Computed values

When ZrWMn4 in #216 is calculated with SevenNet-l3i5 (machine-learned potential), the formation energy from the elements is -0.11 eV atom⁻¹.